First-principles data

At the r²SCAN level, the MgZrCo2(110) surface (space group Fm-3m) (film 4.3 angstroms in thickness) shows a surface energy of 1.88 J/m2.
At the PET-MAD-S 1.6 (machine-learned potential) level, the YSc2N3(100) surface (space group Cmcm) (film 11.4 angstroms in thickness) shows a surface energy of 1.64 J/m2.
According to PBEsol, the (100) surface of SrPdZnSn2 (space group P4/nmm) (9.1 Å film) has a surface energy of 0.86 J/m2.
According to HSE06, the Hf2Nb3C2N3(100) surface (space group C2/m) (film 4.6 angstroms in thickness) (remark: doubtful: it includes the strain energy of another functional's geometry) has a surface energy of 3.92 J/m2.
At the PBEsol level, the (110) surface of HfSnS3Se (space group Imm2) (10.4 Å film) shows a surface energy of 0.40 J/m2.
At the HISS level, the Ru3CuAl2(11-20) surface (space group P-3m1) (film 4.2 angstroms in thickness) (remark: doubtful: it includes the strain energy of another functional's geometry) shows a surface energy of 2.35 J/m2.
According to MACE-MPA-0 (machine-learned potential), the (110) surface of TiPd (space group P4/mmm) (15.8 Å film) has a surface energy of 1.73 J/m2.
According to r²SCAN, the Ca3Sc2HfAs6(010) surface (space group C2/m) (film 5.9 angstroms in thickness) has a surface energy of 1.04 J/m2.
According to SevenNet-0+D3(BJ) (machine-learned potential), the (311) surface of CaF2 (space group Fm-3m) (16.3 Å film) has a surface energy of 1.15 J/m2. When CaF2 (Fm-3m) is measured, the surface energy is 0.45 J/m² (experimental).
According to PET-MAD-S 1.6 (machine-learned potential), the (100) surface of TaMoSi (space group Pnma) (10.2 Å film) has a surface energy of 3.30 J/m2.
At the rMS-RPBEl level, the (0001) surface of MoRu2 (space group P63/mmc) (6.5 Å film) shows a surface energy of 2.36 J/m2.
At the PET-OMat-S (machine-learned potential) level, the (11-20) surface of CsYbS2 (space group R-3m) (5.9 Å film) shows a surface energy of 0.53 J/m2.
At the r²SCAN level, the ordered GaP0.5Sb0.5(110) surface (space group I-42d) (film 16.3 angstroms in thickness) shows a surface energy of 0.71 J/m2.
According to PET-OMAD-S (machine-learned potential), the (110) surface of Ca5Ag (space group P4/mmm) (5.3 Å film) has a surface energy of 0.46 J/m2.
At the HSE12s level, the Zr6PtPd(100) surface (space group I4/mmm) (film 7.0 angstroms in thickness) (remark: doubtful: it includes the strain energy of another functional's geometry) shows a surface energy of 1.71 J/m2.
At the r²SCAN level, the Pd2Au2Al(110) surface (space group I4/mmm) (film 8.2 angstroms in thickness) shows a surface energy of 1.29 J/m2.
According to HISS, the (11-20) surface of MgZn3Se3Te (space group P3m1) (10.3 Å film) (remark: doubtful: it includes the strain energy of another functional's geometry) has a surface energy of 0.33 J/m2.
At the PBEsol level, the (101) surface of Ba4Mg3 (space group I4/mmm) (12.5 Å film) shows a surface energy of 0.54 J/m2.
At the r2SCAN+rVV10 level, the Rh5NiIn6(001) surface (space group P2/m) (film 13.7 angstroms in thickness) shows a surface energy of 1.43 J/m2.
According to HSE06, the Co2NiAl5(100) surface (space group I4mm) (film 9.9 angstroms in thickness) (remark: doubtful: it includes the strain energy of another functional's geometry) has a surface energy of 1.47 J/m2.
At the SOGGA level, the (100) surface of Y2ZnSn (space group P21/m) (11.2 Å film) (remark: doubtful: it includes the strain energy of another functional's geometry) shows a surface energy of 1.30 J/m2.
At the PBEsol level, the Sn2HgS3(100) surface (space group I4/mmm) (film 7.9 angstroms in thickness) shows a surface energy of 0.22 J/m2.
According to PBEsol, the Zr8Au(110) surface (space group I4/mmm) (film 13.5 angstroms in thickness) has a surface energy of 1.82 J/m2.
At the MACE-MPA-0 (machine-learned potential) level, the (110) surface of TaMoNiAl (space group F-43m) (10.8 Å film) shows a surface energy of 1.90 J/m2.